{"compound": "aqueous reaction [Sb(OH)6]⁻ + C6H8O7 → [Sb(C6H5O7)(OH)3]⁻ + 3 H2O", "system": "ligand, in any protonation state: citrate", "method": "ωB97M-V/SMD//B3LYP-D4 with 12 explicit outer waters", "remark": "not checked against measurements, and ωB97M-V/SMD's mean absolute error on binding constants is 2.5 log units", "log Keq at 25 °C": 6.8, "ΔG° of reaction at 25 °C [kJ/mol]": -39.0}
{"compound": "aqueous equilibrium [Sb(OH)3] + Br⁻ + H⁺ ⇌ [SbBr(OH)2(H2O)]", "method": "ωB97M-V/SMD//B3LYP-D4 with 12 explicit outer waters", "remark": "not checked against measurements, and ωB97M-V/SMD's mean absolute error on binding constants is 2.5 log units", "log Keq at 25 °C": 0.2, "ΔG° of reaction at 25 °C [kJ/mol]": -1.4}
{"compound": "displacement of 2 H2O from [Hf(OH)2(H2O)6]²⁺(aq) by C6H5NO2(aq) to form [Hf(C6H4NO2)(OH)(H2O)5]²⁺(aq)", "system": "ligand, in any protonation state: picolinate", "method": "r2SCAN-D4/SMD//B3LYP-D4 with 12 explicit outer waters", "remark": "not checked against measurements, and ωB97M-V/SMD's mean absolute error on binding constants is 2.5 log units", "log Keq at 25 °C": 5.2}
{"compound": "displacement of 4 H2O from [TiO(H2O)5]²⁺(aq) by C10H16N2O8(aq) to form [Ti(C10H14N2O8)(H2O)2]²⁺(aq)", "system": "ligand, in any protonation state: ethylenediaminetetraacetate", "method": "ωB97M-V/SMD//B3LYP-D4 with no outer waters", "remark": "not checked against measurements, and ωB97M-V/SMD's mean absolute error on binding constants is 9.3 log units", "log Keq at 25 °C": 8.1, "ΔG° of reaction at 25 °C [kJ/mol]": -46.3}
{"compound": "the aqueous equilibrium [Ge(HPO4)(OH)3]⁻ + H3PO4 ⇌ [Ge(H2PO4)2(OH)3]⁻", "system": "ligand, in any protonation state: phosphate", "method": "PBE0-D3(BJ)/SMD//B3LYP-D4 with no outer waters", "remark": "not checked against measurements, and ωB97M-V/SMD's mean absolute error on binding constants is 9.3 log units", "log Keq at 25 °C": 2.9}
{"compound": "uptake of one C5H2F6O2 molecule by [Hf(OH)4(H2O)2](aq) to produce [Hf(C5HF6O2)(OH)3(H2O)](aq) with loss of 2 H2O", "system": "ligand, in any protonation state: hexafluoroacetylacetonate", "method": "r2SCAN-D4/SMD//B3LYP-D4 with no outer waters", "remark": "not checked against measurements, and ωB97M-V/SMD's mean absolute error on binding constants is 9.3 log units", "log Keq at 25 °C": 10.4}
{"compound": "the aqueous equilibrium [Hf(OH)2(H2O)6]²⁺ + C4H6O5 ⇌ [Hf(C4H4O5)(H2O)5]²⁺ + 3 H2O", "system": "ligand, in any protonation state: L-malate", "method": "ωB97M-V/SMD//B3LYP-D4 with no outer waters", "remark": "not checked against measurements, and ωB97M-V/SMD's mean absolute error on binding constants is 9.3 log units", "log Keq at 25 °C": 8.0, "ΔG° of reaction at 25 °C [kJ/mol]": -45.8}
{"compound": "conversion of [TeF3(OH)] to [TeF4(H2O)] by uptake of one HF molecule in water", "method": "PBE0-D3(BJ)/SMD//B3LYP-D4 with no outer waters", "remark": "not checked against measurements, and ωB97M-V/SMD's mean absolute error on binding constants is 9.3 log units", "log Keq at 25 °C": 0.8}
{"compound": "uptake of one C9H7NO molecule by [Hf(OH)4(H2O)2](aq) to produce [Hf(C9H6NO)(OH)3(H2O)](aq) with loss of 2 H2O", "system": "ligand, in any protonation state: 8-hydroxyquinolinate", "method": "r2SCAN-D4/SMD//B3LYP-D4 with 12 explicit outer waters", "remark": "not checked against measurements, and ωB97M-V/SMD's mean absolute error on binding constants is 2.5 log units", "log Keq at 25 °C": 8.2}
{"compound": "formation of [NbO(C2HO4)(C2O4)(H2O)2] and H2O from [NbO(C2O4)(OH)(H2O)2] and C2H2O4 in aqueous solution", "system": "ligand, in any protonation state: oxalate", "method": "DLPNO-CCSD(T)/CBS//B3LYP-D4 plus ωB97M-V/SMD solvation with no outer waters", "remark": "not checked against measurements, and ωB97M-V/SMD's mean absolute error on binding constants is 9.3 log units", "log Keq at 25 °C": 0.9}
{"compound": "ligand-exchange equilibrium [TaO(OH)4(H2O)]⁻ + C6H6O ⇌ [Ta(C6H5O)(OH)5]⁻ + H2O in water", "system": "ligand, in any protonation state: phenolate", "method": "r2SCAN-D4/SMD//B3LYP-D4 with 12 explicit outer waters", "remark": "not checked against measurements, and ωB97M-V/SMD's mean absolute error on binding constants is 2.5 log units", "log Keq at 25 °C": 3.5}
{"compound": "formation of [Nb(C6H4O2)(C6H5O2)(OH)2(H2O)] and H2O from [NbO(C6H5O2)(OH)2(H2O)] and C6H6O2 in aqueous solution", "system": "ligand, in any protonation state: catecholate", "method": "r2SCAN-D4/SMD//B3LYP-D4 with no outer waters", "remark": "not checked against measurements, and ωB97M-V/SMD's mean absolute error on binding constants is 9.3 log units", "log Keq at 25 °C": 3.6}
{"compound": "uptake of one C4H7NO4 molecule by [Zr(OH)4(H2O)2](aq) to produce [Zr(C4H5NO4)(OH)2(H2O)2](aq) with loss of 2 H2O", "system": "ligand, in any protonation state: iminodiacetate", "method": "ωB97M-V/C-PCM//B3LYP-D4 with no outer waters", "remark": "not checked against measurements, and ωB97M-V/SMD's mean absolute error on binding constants is 9.3 log units", "log Keq at 25 °C": 17.1}
{"compound": "conversion of [Sb(H3SiO4)(OH)2] to [Sb(H3SiO4)2(OH)(H2O)] by uptake of one H4SiO4 molecule in water", "system": "ligand, in any protonation state: silicate", "method": "r2SCAN-D4/SMD//B3LYP-D4 with 12 explicit outer waters", "remark": "not checked against measurements, and ωB97M-V/SMD's mean absolute error on binding constants is 2.5 log units", "log Keq at 25 °C": -0.9}
{"compound": "the aqueous equilibrium [WO2(C2O4)(OH)(H2O)]⁻ + C2H2O4 ⇌ [WO2(C2HO4)(C2O4)(H2O)]⁻ + H2O", "system": "ligand, in any protonation state: oxalate", "method": "PBE0-D3(BJ)/SMD//B3LYP-D4 with no outer waters", "remark": "not checked against measurements, and ωB97M-V/SMD's mean absolute error on binding constants is 9.3 log units", "log Keq at 25 °C": -2.3}
{"compound": "uptake of one C4H6O5 molecule by [Hf(OH)4(H2O)2](aq) to produce [Hf(C4H3O5)(OH)(H2O)3](aq) with loss of 2 H2O", "system": "ligand, in any protonation state: L-malate", "method": "ωB97M-V/SMD//B3LYP-D4 with 12 explicit outer waters", "remark": "not checked against measurements, and ωB97M-V/SMD's mean absolute error on binding constants is 2.5 log units", "log Keq at 25 °C": 11.9, "ΔG° of reaction at 25 °C [kJ/mol]": -68.1}